First-principles data

r²SCAN+rVV10 gives the reaction Si-N + H2 → Si-H + H-N of one molecule with one Si-N bond in amorphous SiBCN with 8% H (modelled as Si28B24N54C8H10) (at one 1.82 Å bond picked for a low transition state, with the attacked Si bonded to 4 N, and the leaving N to 1 B and 2 Si at angles of 78° and 136° to the bond) (remark: the glass is a bond-switching model; other bonds change too; this glass's gap and easiest reactions may be those of defects; the molecule splits at another bond first) a zero-point correction to the reaction energy (from the free gas and the empty glass) of 0.33 eV.
r²SCAN+rVV10 predicts that the reaction CBr4(g) → CBr3* + Br* (dissociative adsorption) at the two atoms of one dimer (bare As and bare As) on clean GaAs(001)-c(4×4)β surface (dimer in the middle position of its block, in-plane cell area 1.28 nm²) has a zero-point correction to the reaction energy (from the separated reactants to the product) of 0.00 eV.
r²SCAN+rVV10 predicts that the reaction SiMe2(NMe2)2 → SiMe2(NMe2)* + NMe2* (dissociative adsorption) on bare TiN(100) (1.16 nm² cell) has a zero-point correction to the reaction energy (from the separated reactants to the product) of -0.03 eV.
r²SCAN+rVV10 predicts that the etch step *AsH2 + *AsH → *As + AsH3(g) (AsH3 forming from AsH2 and a neighbouring AsH; once the site has reacted with 3 HF) on adsorbate-free In₀.₅Ga₀.₅As(110) (surface area of 1.46 nm² per cell) (remark: the alloy is an ordered stand-in; the initial surface may have a lower form) has a zero-point correction to the reaction energy (to the separated products) of -0.06 eV.
r²SCAN+rVV10 gives the etch step (*Ge)SiF3 + F(g) → *Ge• + SiF4(g) (F• breaking the last Si-Ge back bond, from the Si side; once the site has reacted with 2 F2) on Si₀.₅Ge₀.₅(100)-(2×1) with its dimer atoms each bearing one F (initial bond lengths at one Si site: Si–F 1.56, 1.59, 1.59 Å, Si–Ge 2.36 Å, cell area 1.22 nm²) (remark: one random arrangement of the alloy) a zero-point correction to the reaction energy (from the separated reactants to the separated products) of 0.05 eV.
r²SCAN+rVV10 gives the etch step *RhCl2 + *Cl → RhCl3(g) (the Rh is an adatom, and takes Cl from the terrace) on Rh(111) with 4.0 Cl per nm² on its terrace (0.99 nm² cell) (remark: r2SCAN+rVV10's magnetism here may be an artefact; the open-shell product is less sure) a zero-point correction to the reaction energy (to the separated products) of -0.03 eV.
r²SCAN+rVV10 predicts that the reaction Zr-O + H2O → Zr-OH + H-O of one molecule with one Zr-O bond in amorphous ZrSiO4 (at one 1.99 Å bond picked as typical, with the attacked Zr bonded to 8 O, and the leaving O to 1 Si and 1 Zr at an angle of 160° to the bond) (remark: a learned potential made the glass; other bonds change too; the attacked bond doesn't fully break) has a zero-point correction to the reaction energy (from the free gas and the empty glass) of 0.10 eV.
r²SCAN+rVV10 predicts that the reaction Si-O + H2 → Si-H + H-O of one molecule with one Si-O bond in non-crystalline Si₂N₂O (single typical site: bond length 1.6 Å, Si under attack with 3 O and 1 N neighbors, departing O with 2 Si neighbors and a bond angle of 145°) (remark: a learned potential made the glass; the attacked bond doesn't fully break) has a zero-point correction to the reaction energy (from the free gas and the empty glass) of 0.28 eV.
r²SCAN+rVV10 gives the etch step (*Si)SiF3 + F(g) → *Si• + SiF4(g) (F• breaking the last Si-Si back bond; once the site has reacted with 2 F2) on silicon (100)-(2×1) with a single fluorine on each dimer atom (surface area of 1.18 nm² per cell) a zero-point correction to the reaction energy (from the separated reactants to the separated products) of 0.05 eV.
r²SCAN+rVV10 predicts that the reaction Ta-O + H2 → Ta-H + H-O of one molecule with one Ta-O bond in non-crystalline Ta₂O₅ (for one representative 1.95 Å Ta–O bond, attacked Ta coordinated by 6 O, leaving O by 2 Ta, Ta–O–Ta angle 145°) (remark: a learned potential made the glass; other bonds change too; reducing the cations instead may be far more favourable; the attacked bond doesn't fully break) has a zero-point correction to the reaction energy (from the free gas and the empty glass) of 0.27 eV.
r²SCAN+rVV10 predicts that the etch step *NbF2 + *F → NbF3(g) (the Nb is an adatom, and takes F from the terrace) on Nb(110) with a terrace F density of 0.8 per nm² (surface area of 1.23 nm² per cell) (remark: the open-shell product is less sure) has a zero-point correction to the reaction energy (to the separated products) of -0.07 eV.
r²SCAN+rVV10 predicts that the reaction Sc-O + H2O → Sc-OH + H-O of one molecule with one Sc-O bond in non-crystalline Sc₂O₃ (for one 2.14 Å Sc–O linkage taken as typical, its attacked Sc having 6 bonds to O and its outgoing O bridging 4 Sc at 97°, 98° and 118° to the linkage) (remark: a learned potential made the glass; other bonds change too; the attacked bond doesn't fully break) has a zero-point correction to the reaction energy (from the free gas and the empty glass) of 0.09 eV.
r²SCAN+rVV10 gives the reaction As (adatom) + P (top layer) → As (top layer) + P (adatom) (an adatom's exchange into the top layer) on clean InP(110) (1.47 nm² cell) a zero-point correction to the reaction energy of 0.00 eV.
r²SCAN+rVV10 gives the reaction H* + H* → H2(g) (recombinative desorption) at two neighbouring top atoms (N-H and N-H) on H-terminated GaN(000-1) (H adatoms at 0.75 per surface atom, 1.05 nm² cell) a zero-point correction to the reaction energy (to the separated products) of -0.38 eV.
r²SCAN+rVV10 predicts that the etch step HBr(g) → Br (on 3 W) + H (on 3 W) (HBr breaking its H-Br bond) on bare WC(0001), ending in W (surface area of 0.88 nm² per cell) has a zero-point correction to the reaction energy (from the separated reactants to the product) of 0.07 eV.
r²SCAN+rVV10 predicts that the reaction Si-O + H2 → Si-H + H-O of one molecule with one Si-O bond in non-crystalline HfSiO₄ (at a 1.65 Å scissile bond chosen as representative, where the attacked silicon has 4 O ligands and the leaving oxygen binds 1 Si and 2 Hf at 95° and 127° to the bond) (remark: a learned potential made the glass; other bonds change too) has a zero-point correction to the reaction energy (from the free gas and the empty glass) of 0.28 eV.
r²SCAN+rVV10 gives the ligand transfer F* + In(CH3)3 → CH3* + InF(CH3)2, which hands CH3 to a top Hf atom (originally bonded to 5 F and 1 O) on amorphous HfO₂ surface with an F coverage of 6.7 nm⁻² (surface area of 1.19 nm² per cell) (remark: one patch of a glass that a learned potential made; the ligand ends on another atom; the surface is metastable, as it has a lower form) a zero-point correction to the reaction energy (from the separated reactants to the separated products) of -0.01 eV.
r²SCAN+rVV10 predicts that the reaction Ga(CH3)3(g) → Ga(CH3)2* + CH3* (dissociative adsorption; Ga(CH3)2 goes to the P atom and CH3 to the Ga atom) at two bonded surface atoms (bare Ga and bare P) on clean In0.5Ga0.5P(110) (1.36 nm² cell) (remark: one random arrangement of the alloy) has a zero-point correction to the reaction energy (from the separated reactants to the product) of 0.07 eV.
r²SCAN+rVV10 predicts that the ligand transfer F* + HCl → Cl* + HF, which hands Cl to a top Zn atom (originally bonded to 5 F) on (110) ZnF₂ (surface area of 1.65 nm² per cell) has a zero-point correction to the reaction energy (from the separated reactants to the separated products) of 0.04 eV.
r²SCAN+rVV10 predicts that the etch step SF4(g) → F (on 1 Ti) + SF3 (on 1 O and 1 Ti) (SF4 breaking its S-F bond) on bare tetragonal SrTiO3(001), TiO2-ended (1.21 nm² cell) has a zero-point correction to the reaction energy (from the separated reactants to the product) of 0.03 eV.
r²SCAN+rVV10 predicts that the reaction Cl* + H* → HCl(g) (recombinative desorption) at neighbouring atoms of two dimers in one row (Si-Cl and Si-H) on hydrogen-covered Si(001)-(2×1) surface, apart from the reaction site, with one gallium atom directly underneath that site (A = 2.36 nm² per surface cell) has a zero-point correction to the reaction energy (to the separated products) of -0.06 eV.
r²SCAN+rVV10 predicts that the etch step *Ti + *OH + HBr(g) → *Ti-Br + H2O(g) (HBr turning OH into H2O; once the site has reacted with 1 HBr) on TiO₂ (rutile, P4₂/mnm, clean (110) surface) (surface area of 1.15 nm² per cell) (remark: sensitive to the slab's thickness) has a zero-point correction to the reaction energy (from the separated reactants to the separated products) of 0.08 eV.
r²SCAN+rVV10 gives the reaction O-H* + O-Hf(NEtMe)3* → (O)2Hf(NEtMe)2* + HNEtMe (later ligand exchange; following O-H* + Hf(NEtMe)4 → O-Hf(NEtMe)3* + HNEtMe; the grafted Hf is bonded to two O of the surface) on amorphous InGaZnO₄ with a surface OH concentration of 6.9 per nm² (A = 1.16 nm² per surface cell) (remark: may be largely strain; one patch of a glass that a learned potential made; other bonds change too) a zero-point correction to the reaction energy (to the separated products) of 0.07 eV.
r²SCAN+rVV10 gives the etch step (*O)2SnF2 + HF(g) + H2O(g) → (*O)SnF3···*OH + H2O(g) (HF adding across the Sn-O back bond, with H2O as the proton's relay; once the site has reacted with 1 HF; Sn in place of the reacting Si atom; the site also has a dative bond to *OH) on α-cristobalite SiO2(101) with 4.9 single silanols per nm² (1.63 nm² cell) a zero-point correction to the reaction energy (from the separated reactants to the separated products) of 0.10 eV.